Simulation summary

Compound, Symmetry, Case, Method, Remark, Result
LiSbS, P21/m, "Se substituting for S, 1 in 8", HISS, -, calculated gap between filled and empty levels 0.051 eV
In3Al3NP5, P3m1, -, SCAN, -, calculated gap between filled and empty levels 0.000 eV
CsRbCd2Sb2, P-3m1, "Sn_Sb defect, 1 in 8", LDA, "doubtful: the moment doesn't fit the electron count, so bands are partly filled on this k-mesh", calculated gap between filled and empty levels 0.000 eV
In6NP4As, P3m1, -, LDA, -, calculated gap between filled and empty levels 0.000 eV
InGa6Sb7, P1, "V_Ga^{0} defect (site 1 of 6), 28-atom cell", PBEsol, -, calculated gap between filled and empty levels 0.000 eV
In5GaP2As4, P3m1, "V_In^{0} defect (site 5 of 5), 48-atom cell", r²SCAN-L, -, calculated gap between filled and empty levels 0.000 eV
Ag2S, Cmcm, "Hg_Ag defect (6-fold site), 1 in 16", PBEsol, -, calculated gap between filled and empty levels 0.000 eV
Cs4KCuO2Se, P4/mmm, "Cu_Se^{0} defect, 36-atom cell", r²SCAN+D3(BJ), -, calculated gap between filled and empty levels 0.000 eV
Li2InGaTe4, I-4, "Ga_Li^{0} defect (site 2 of 2), 40-atom cell", evGW@r²SCAN, -, calculated gap between filled and empty levels 1.694 eV
NaAuI4O12, P1, "Zr_I defect (site 2 of 4), 1 in 8", vdW-DF2, -, calculated gap between filled and empty levels 0.397 eV
Mg3Cd3Se4Te2, P3m1, "P_Se defect (site 1 of 4), 1 in 16", HSE06, -, calculated gap between filled and empty levels 0.000 eV
NbSeBr3, P2/c, "Nb_i^{0} defect, 40-atom cell", PBEsol, -, calculated gap between filled and empty levels 0.075 eV
RaIn2P2, P63/mmc, "P_i^{0} defect, 30-atom cell", PBEsol, -, calculated gap between filled and empty levels 0.000 eV
Cu3PSe4, Pmn21, "Hg_Cu defect (site 1 of 2), 16.7% Hg", LDA, -, calculated gap between filled and empty levels 0.000 eV
MgMoO4, C2/c, "N substituting for O (2-fold site), 1 in 24", HSE06+D3(BJ), -, calculated gap between filled and empty levels 1.918 eV; net spin moment of the cell 1 μB; largest spin moment on one atom 0.609 μB
MgCdIn4O8, R3m, "V_In^{0} defect (4-fold site), 28-atom cell", HSE06, -, calculated gap between filled and empty levels 0.000 eV; net spin moment of the cell 3 μB; largest spin moment on one atom 0.612 μB